r²SCAN + spin-orbit coupling predicts that Sr2ScTaS6 (P21/c) (remark: The undoped crystal's own electrons and holes change the coefficient by 10 μV/K or more up to 10¹⁸ per cm³ at 900 K, and the second set's often at heavier doping and lower temperature too. Those values hang on the gap, and on giving electrons and holes the same relaxation time. r2SCAN usually makes a gap too narrow. HSE06 gives these bands a gap of 1.62 eV) has a Seebeck coefficient along the most conductive principal axis at 600 K without doping of -471 μV/K, a Seebeck coefficient along the most conductive principal axis at 900 K without doping of -486 μV/K, an intrinsic Seebeck coefficient along the second most conductive axis at 600 K of -392 μV/K, an intrinsic Seebeck coefficient along the second most conductive axis at 900 K of -438 μV/K, an intrinsic thermopower along the third most conductive direction at 600 K of -166 μV/K and an intrinsic thermopower along the third most conductive direction at 900 K of -300 μV/K.

r²SCAN gives CaBiSbO6 (P-31c) (at 600 K) a frequency at 50% cumulative lattice thermal conductivity of 61 cm⁻¹ and a frequency at 90% cumulative lattice thermal conductivity of 192 cm⁻¹.

r²SCAN gives Ca2InRuO6 (P21/c) (T = 300 K) a median mean free path of heat-carrying phonons of 35 nm, a median group velocity vg of the heat carriers of 3.4 km/s and a median relaxation time of heat-carrying phonons of 8.4 ps.

r²SCAN gives the Cu 2p core level of Pd8Cu2Ag (C2/m) (reference: copper, in space group 225) a Fermi-referenced EB of 931.66 eV, a XPS binding energy shift of -1.04 eV, an initial-state shift of -1.10 eV and a final-state contribution to the CLS of 0.06 eV.

r²SCAN + spin-orbit coupling gives holes in Ba8Bi4OF2 (I4/mmm) (remark: The undoped crystal's own electrons and holes change the coefficient by 10 μV/K or more up to 10¹⁹ per cm³ at 300 K, up to 10¹⁹ at 600 K and up to 10²⁰ at 900 K, and the second set's often at heavier doping and lower temperature too. Those values hang on the gap, and on giving electrons and holes the same relaxation time. r2SCAN usually makes a gap too narrow. HSE06 gives these bands a gap of 0.38 eV) a Seebeck coefficient (1e+18 cm⁻³ doping, 600 K) of 62 μV/K, a Seebeck coefficient (1e+19 cm⁻³ doping, 600 K) of 91 μV/K and a Seebeck coefficient (1e+20 cm⁻³ doping, 600 K) of 90 μV/K.

r²SCAN + spin-orbit coupling gives Ge3Te2Se (P-3m1) (remark: The undoped crystal's own electrons and holes change the coefficient by 10 μV/K or more up to 10¹⁸ per cm³ at 300 K, up to 10¹⁹ at 600 K and up to 10²⁰ at 900 K, and the second set's often at heavier doping and lower temperature too. Those values hang on the gap, and on giving electrons and holes the same relaxation time. r2SCAN usually makes a gap too narrow. HSE06 gives these bands a gap of 0.29 eV) an undoped conductivity σ divided by scattering time τ at 300 K of 0.58 ×10¹⁸ per Ω m s, an undoped conductivity σ divided by scattering time τ at 600 K of 3.6 ×10¹⁸ per Ω m s and an undoped conductivity σ divided by scattering time τ at 900 K of 10 ×10¹⁸ per Ω m s.

HSE06 + spin-orbit coupling gives free carriers (electrons) in BiInO4 (P2/c) a Seebeck coefficient (1e+18 cm⁻³ doping, 300 K) of -267 μV/K, a Seebeck coefficient (1e+19 cm⁻³ doping, 300 K) of -102 μV/K and a Seebeck coefficient (1e+20 cm⁻³ doping, 300 K) of -26 μV/K.

r²SCAN gives BaBiO(BO3) (Pnma) (at 300 K) a median mean free path of heat-carrying phonons of 24 nm, a median group velocity vg of the heat carriers of 1.9 km/s and a median relaxation time of heat-carrying phonons of 11 ps.